Computed values

Crystal & Symmetry & System & Theory & Remark & Result \\
\hline
Rb3U4O12 & Im-3m & (310) surface & r²SCAN & - & surface energy σ 0.85 J m-2 \\
Hf5RhSb2 & I4/mcm & - & r²SCAN & - & calculated band gap 0.00 eV \\
BaAu3Si (1 1 2) & I4mm & - & r²SCAN & - & r2SCAN molecular adsorption energy of H2O -0.76 eV \\
LiU3O8 & Amm2 & - & r²SCAN & - & shear modulus of elasticity 58 GPa; elastic modulus 156 GPa \\
Lu2SI2 & R-3m & - & r²SCAN & - & shear modulus of elasticity 9 GPa; elastic modulus 24 GPa \\
calcium silicofluoride (CaSiF6) & R-3 & anion: F & r²SCAN & - & hydrolysis energy (forming HF) 0.42 eV per H₂O \\
Y2NiZn (1 0 3) & P21/m & - & the study of adsorption in HSE06+D4 (starting from r²SCAN's structures) & - & CH3 adsorption energy (HSE06+D4) -0.19 eV \\
ordered HgTe0.75Se0.25 & P-4m2 & - & r²SCAN+rVV10 & - & net spin moment 0.00 μB per atom \\
Au2SnF8 & P-1 & - & r²SCAN & - & ΔEf -1.74 eV per atom \\
aluminum orthotantalate (AlTaO4) & C2/m & Mn-for-Al substitution & r²SCAN, against HSE06's band edges & - & defect donor level below the conduction band edge 2.85 eV; defect acceptor level above the valence band edge 4.01 eV; ionization energy of the deepest defect level, measured from the nearer band edge 2.85 eV \\
La24ScGa7O48 & Cm & - & r²SCANh & - & calculated band gap 5.28 eV \\
Ruddlesden-Popper Sr2TiO4 & I4/mmm & - & TASK & - & calculated min. direct gap minus Eg (TASK mGGA) 0.14 eV \\
Al3SiCN3 & P3m1 & - & r²SCAN & - & density 3.26 g/cm³; energy relative to competing phases 25 meV/atom; atomisation energy per atom 5.96 eV per atom \\
LuRhSn (11-21) & P-62m & - & r²SCAN & - & surface energy σ 1.26 J m-2 \\
Y4Si3 & I-43d & - & revTPSS & - & ΔEf -0.83 eV per atom \\
La5Ge4 & Pnma & (010) surface & r²SCAN+rVV10 & - & surface energy σ 1.06 J m-2 \\
Y12Co5Hg & Immm & - & r²SCAN & - & net spin moment 0.00 μB per atom \\
Ba8Sr7CaBi8In8O48 & P1 & (2-10) surface & r²SCAN & may be polar & surface energy σ 1.19 J m-2 \\
Sr6GeO8 & Fm-3m & - & r²SCAN & - & calculated band gap 2.08 eV \\
U(C2O4)2·2H2O & C2/c & - & r²SCAN+rVV10 & the magnetic order is undecided & net spin moment 0.11 μB per atom \\
Fe7Co24Sn & Pm-3m & - & r²SCAN & - & calculated band gap 0.00 eV \\
Mn5Co3 & Cmmm & - & r²SCAN & - & net spin moment 1.75 μB per atom \\
MgPdSn & F-43m & - & r²SCAN & - & ΔEf -0.55 eV per atom \\
stannite Cu2ZnSiTe4 & I-42m & - & the study of doping limits (r²SCAN+rVV10, against HSE06's band edges) & - & E_CBM − E_pin for n-type doping 0.698 eV; p-type Fermi level limit above Ev -0.13 eV \\